Computed values

[r²SCAN ΔSCF] amorphous indium zinc oxide with an atomic In:Zn ratio of 1:2, Zn atom (neighbours O at 1.97, 2.00 and 2.04 Å; H at 1.67 Å; nearest metal Zn at 2.79 Å; 1.67 Å from the defect) at an O vacancy holding one H (charge +1; as H on metal; the missing O was bonded to 4 Zn; nearest metals Zn at 1.9 Å, Zn at 1.9 Å, Zn at 2.4 Å, Zn at 3.1 Å and Zn at 3.2 Å) (remark: not checked against measurements; a learned potential made the glass; without the cell's charged background, about 0.2 eV higher per unit of positive charge): XPS chemical shift ΔEb of the Zn 2p level relative to its mean in the defect-free film = 0.63 eV
[DD-r²SCAN] wurtzite beryllium oxide, Li_Be, N↑ − N↓ equivalent to 1 μB at q = 0 and 0 μB at q = -1 (remark: from an extrapolated curve; such barriers missed their lab check, and real ones can be far lower): classical hole-capture energy barrier from the crossing of the configuration-coordinate curves, initial charge -1 = 0.09 eV
[HISS] wurtzite ZnO (P63mc), Na on Zn's site next to a vacancy of O, net spin 1 μB at charge 0 and 0 μB at charge -1 (remark: one charge is never the lowest (negative U); such barriers missed their lab check, and real ones can be far lower): ΔEb for electron capture, q = 0 (classical, from potential energy curves along the configuration coordinate) = 0.04 eV, activation barrier for capture of an electron at charge 0, Marcus model = 0.03 eV, classical hole-capture energy barrier from the crossing of the configuration-coordinate curves, initial charge -1 = 0.53 eV, activation barrier for capture of a hole at charge -1, Marcus model = 0.41 eV
[rev-vdW-DF2] nitrogen adatom on nitrogen-precovered iridium (111) (3.9 × 10¹⁴ preadsorbed atoms/cm²), slab area 1.03 × 10⁻¹⁴ cm² per cell (remark: this method missed its lab check on clean surfaces): formation energy relative to NH3(g) and H2(g) = 1.02 eV, adsorption energy difference from the bare surface (positive if weaker) = 0.52 eV